DFT results

Crystal	Space group	System	Method	Remark	Result
BAl₃N₄	Pm	-	DFT-PBEsol	-	average distance from B to its 4 nearest neighbors 1.679 Å
geversite (PtSb₂)	-	-	DFT (LDA)	-	average DOS within approximately ±0.4 eV of the Fermi level 0.210 states/eV per atom
(112̄0)-oriented NiPtTe₂ surface	R3m	3.9 Å film	DFT (LDA)	-	EA 5.02 eV
Mo₄NbZrS₁₂	Cm	-	r²SCAN+rVV10	-	average DOS within approximately ±0.4 eV of the Fermi level 0.394 states/eV per atom; energy relative to the composition-weighted average of NbMo₂S₆ and ZrMo₂S₆ in their Cm forms 2.525 meV per atom
(110)-oriented anatase-type ZrO₂ surface	-	4.3 Å film	PW91	-	IP 5.36 eV
LaLuTe₆	-	freestanding sheet	DFT-PBE	-	average DOS within approximately ±0.4 eV of the Fermi level 0.275 states/eV per atom
TiHgN₂	P3m1	point defect C_N (4-fold site), 1 in 18	DFT-PBE	doubtful: the moment doesn't fit the electron count, so bands are partly filled on this k-mesh	net spin magnetic moment per cell 0.745 μ_B; maximum site-projected spin moment 0.067 μ_B
Lu2S3	R-3c	-	DFT-PBEsol	-	hole eff. mass (directional harmonic avg.) 0.482 m₀